Zn6Au2CaSr3 (Pm) by DFT-r2SCAN (remark: doubtful: the cell and its end members may not have kept one structure) → Ca2AuZn3–Sr2AuZn3 mixing energy (Cm endmembers as reference) 14.66 meV/atom